1. Y3Pd2Si4 [C2/m]: r²SCAN free-carrier plasma energy without interband screening 3.39 eV, minimum unscreened plasma energy over polarizations 2.38 eV, lowest-energy plasmon 15.29 eV, −ε′/ε″ (633 nm) 0.17, solar-weighted absorptance of an optically thick sample 47 %, luminous transmittance T_lum for a 10 nm thin film 39 %